Simulation summary

CsLiLa2S4 (space group No. 63) was studied in r2SCAN+rVV10, where its electrons per atom (filled shells, Cs 5p) equals 6.0, its band centre from the valence band top (filled shells, Cs 5p) equals -7.05 eV, its electrons per atom (filled shells, La 5d) equals 1.7, its electrons per atom (filled shells, La 4f) equals 0.2, its band centre from the valence band top (filled shells, La 4f) equals -0.80 eV and its electrons per atom (filled shells, S 3p) equals 4.9.
K3Bi5Cu2S10 (space group No. 58) was studied in r2SCAN+rVV10, where its electrons per atom (filled shells, K 3p) equals 6.0, its band centre from the valence band top (filled shells, K 3p) equals -13.82 eV, its electrons per atom (filled shells, Bi 6s) equals 2.0, its band centre from the valence band top (filled shells, Bi 6s) equals -10.56 eV, its electrons per atom (filled shells, Bi 6p) equals 2.2 and its electrons per atom (filled shells, Cu 3d) equals 9.8.
MgCuSn (space group P-62m) was studied in r2SCAN meta-GGA, where its electrons per atom (filled shells, Cu 3d) equals 9.8, its band centre from the Fermi level (filled shells, Cu 3d) equals -3.49 eV, its electrons per atom (filled shells, Sn 5s) equals 1.7, its band centre from the Fermi level (filled shells, Sn 5s) equals -7.56 eV, its electrons per atom (filled shells, Sn 5p) equals 3.5 and its band centre from the Fermi level (filled shells, Sn 5p) equals -3.29 eV.
Fe4O3F5 (space group Cm) was studied in r2SCAN+U, where its electrons per atom (filled shells, Fe 3d) equals 5.7, its band centre from the valence band top (filled shells, Fe 3d) equals -5.91 eV, its electrons per atom (filled shells, O 2p) equals 5.2, its band centre from the valence band top (filled shells, O 2p) equals -3.28 eV, its electrons per atom (filled shells, F 2p) equals 5.7 and its band centre from the valence band top (filled shells, F 2p) equals -5.68 eV.
Within r2SCAN meta-GGA, Mg3NiAu4 (space group No. 123) is found to have an electrons per atom (filled shells, Ni 3d) of 9.0, a band centre from the Fermi level (filled shells, Ni 3d) of -0.96 eV, an electrons per atom (filled shells, Au 5d) of 9.8 and a band centre from the Fermi level (filled shells, Au 5d) of -5.00 eV.
YFeIrGe2 (space group No. 119) was studied in r2SCAN meta-GGA, where its electrons per atom (filled shells, Ge 4s) equals 1.3, its band centre from the Fermi level (filled shells, Ge 4s) equals -9.91 eV, its electrons per atom (filled shells, Ge 4p) equals 3.0 and its band centre from the Fermi level (filled shells, Ge 4p) equals -4.10 eV.
CaNi3P2 (space group C2/m) was studied in r2SCAN meta-GGA, where its electrons per atom (filled shells, Ni 3d) equals 8.9, its band centre from the Fermi level (filled shells, Ni 3d) equals -2.34 eV, its electrons per atom (filled shells, P 3p) equals 4.0 and its band centre from the Fermi level (filled shells, P 3p) equals -4.88 eV.
Ta2Rh3Pd3 (space group No. 47) was studied in r2SCAN meta-GGA, where its electrons per atom (filled shells, Ta 5d) equals 3.7, its band centre from the Fermi level (filled shells, Ta 5d) equals -3.46 eV, its electrons per atom (filled shells, Rh 4d) equals 8.3, its band centre from the Fermi level (filled shells, Rh 4d) equals -2.84 eV, its electrons per atom (filled shells, Pd 4d) equals 9.2 and its band centre from the Fermi level (filled shells, Pd 4d) equals -3.68 eV.
Within r2SCAN meta-GGA, Ag12Ga6Al (space group No. 148) is found to have an electrons per atom (filled shells, Ag 4d) of 9.8, a band centre from the Fermi level (filled shells, Ag 4d) of -5.31 eV, an electrons per atom (filled shells, Ga 4s) of 1.4, a band centre from the Fermi level (filled shells, Ga 4s) of -6.19 eV, an electrons per atom (filled shells, Ga 4p) of 2.4 and a band centre from the Fermi level (filled shells, Ga 4p) of -3.80 eV.
Ag3TeSe3Cl (space group No. 160) was studied in r2SCAN+rVV10, where its electrons per atom (filled shells, Ag 4d) equals 9.8, its band centre from the valence band top (filled shells, Ag 4d) equals -3.38 eV, its electrons per atom (filled shells, Te 5s) equals 1.8, its band centre from the valence band top (filled shells, Te 5s) equals -12.40 eV, its electrons per atom (filled shells, Te 5p) equals 3.4 and its electrons per atom (filled shells, Se 4p) equals 4.6.
NaCeVO5 (space group No. 15) was studied in r2SCAN meta-GGA, where its electrons per atom (filled shells, Ce 5d) equals 1.4, its band centre from the valence band top (filled shells, Ce 5d) equals -2.63 eV, its electrons per atom (filled shells, Ce 4f) equals 0.9, its band centre from the valence band top (filled shells, Ce 4f) equals -1.12 eV, its electrons per atom (filled shells, V 3d) equals 2.9 and its band centre from the valence band top (filled shells, V 3d) equals -3.19 eV.
CoIrPt6 (space group No. 139) was studied in r2SCAN meta-GGA, where its electrons per atom (filled shells, Co 3d) equals 7.5, its band centre from the Fermi level (filled shells, Co 3d) equals -3.06 eV, its electrons per atom (filled shells, Ir 5d) equals 7.9, its band centre from the Fermi level (filled shells, Ir 5d) equals -3.40 eV, its electrons per atom (filled shells, Pt 5d) equals 8.9 and its band centre from the Fermi level (filled shells, Pt 5d) equals -3.59 eV.
Within r2SCAN meta-GGA, SrLaY2Co (space group No. 123) is found to have an electrons per atom (filled shells, La 5d) of 2.7, a band centre from the Fermi level (filled shells, La 5d) of -1.44 eV, an electrons per atom (filled shells, La 4f) of 0.2, a band centre from the Fermi level (filled shells, La 4f) of -1.14 eV, an electrons per atom (filled shells, Y 4d) of 1.9 and a band centre from the Fermi level (filled shells, Y 4d) of -1.31 eV.
Within r2SCAN+rVV10, K2ScPaSe4 (space group P2/m) is found to have an electrons per atom (filled shells, Se 4p) of 4.8 and a band centre from the Fermi level (filled shells, Se 4p) of -3.80 eV.
Within r2SCAN meta-GGA, AgPd2Rh3Se8 (space group No. 160) is found to have an electrons per atom (filled shells, Ag 4d) of 9.7, a band centre from the Fermi level (filled shells, Ag 4d) of -4.41 eV, an electrons per atom (filled shells, Pd 4d) of 8.9, a band centre from the Fermi level (filled shells, Pd 4d) of -3.16 eV, an electrons per atom (filled shells, Rh 4d) of 8.0 and a band centre from the Fermi level (filled shells, Rh 4d) of -2.67 eV.
Within r2SCAN meta-GGA, Au8InSb4 (space group No. 2) is found to have an electrons per atom (filled shells, Sb 5s) of 1.8, a band centre from the Fermi level (filled shells, Sb 5s) of -9.31 eV, an electrons per atom (filled shells, Sb 5p) of 3.4 and a band centre from the Fermi level (filled shells, Sb 5p) of -3.42 eV.
Ti2CoPt2CuAl2 (space group No. 115) was studied in r2SCAN meta-GGA, where its electrons per atom (filled shells, Ti 3d) equals 2.9, its band centre from the Fermi level (filled shells, Ti 3d) equals -2.60 eV, its electrons per atom (filled shells, Co 3d) equals 7.8, its band centre from the Fermi level (filled shells, Co 3d) equals -2.55 eV, its electrons per atom (filled shells, Pt 5d) equals 8.9 and its band centre from the Fermi level (filled shells, Pt 5d) equals -4.65 eV.
Y4P2Se (space group No. 166) was studied in r2SCAN+rVV10, where its electrons per atom (filled shells, Y 4d) equals 2.0, its band centre from the Fermi level (filled shells, Y 4d) equals -2.75 eV, its electrons per atom (filled shells, P 3p) equals 3.9, its band centre from the Fermi level (filled shells, P 3p) equals -3.19 eV, its electrons per atom (filled shells, Se 4p) equals 4.7 and its band centre from the Fermi level (filled shells, Se 4p) equals -4.61 eV.
Within r2SCAN+rVV10, Rb2PbHfTe4 (space group No. 10) is found to have an electrons per atom (filled shells, Te 5s) of 1.8, a band centre from the valence band top (filled shells, Te 5s) of -10.75 eV, an electrons per atom (filled shells, Te 5p) of 4.7 and a band centre from the valence band top (filled shells, Te 5p) of -2.20 eV.
Sc5Au2Ga2 (space group No. 64) was studied in r2SCAN meta-GGA, where its electrons per atom (filled shells, Ga 4p) equals 2.8 and its band centre from the Fermi level (filled shells, Ga 4p) equals -1.94 eV.
Within r2SCAN meta-GGA, La2Co3CuGe4 (space group No. 115) is found to have an electrons per atom (filled shells, Cu 3d) of 9.7, a band centre from the Fermi level (filled shells, Cu 3d) of -3.58 eV, an electrons per atom (filled shells, Ge 4s) of 1.4, a band centre from the Fermi level (filled shells, Ge 4s) of -9.05 eV, an electrons per atom (filled shells, Ge 4p) of 3.1 and a band centre from the Fermi level (filled shells, Ge 4p) of -3.19 eV.
Zr3NiGe3 (space group C2/m) was studied in r2SCAN meta-GGA, where its electrons per atom (filled shells, Zr 4d) equals 3.2, its band centre from the Fermi level (filled shells, Zr 4d) equals -2.30 eV, its electrons per atom (filled shells, Ni 3d) equals 8.9, its band centre from the Fermi level (filled shells, Ni 3d) equals -2.37 eV, its electrons per atom (filled shells, Ge 4s) equals 1.3 and its band centre from the Fermi level (filled shells, Ge 4s) equals -9.46 eV.
Within r2SCAN meta-GGA, NdAgP4O12 (space group No. 14) is found to have an electrons per atom (filled shells, Ag 4d) of 10, a band centre from the valence band top (filled shells, Ag 4d) of -0.72 eV, an electrons per atom (filled shells, Nd 5d) of 1.1, a band centre from the valence band top (filled shells, Nd 5d) of -4.63 eV, an electrons per atom (filled shells, P 3p) of 1.1 and a band centre from the valence band top (filled shells, P 3p) of -6.46 eV.
Mg5Pd6Au (space group No. 71) was studied in r2SCAN meta-GGA, where its electrons per atom (filled shells, Pd 4d) equals 9.6, its band centre from the Fermi level (filled shells, Pd 4d) equals -3.03 eV, its electrons per atom (filled shells, Au 5d) equals 9.8 and its band centre from the Fermi level (filled shells, Au 5d) equals -4.57 eV.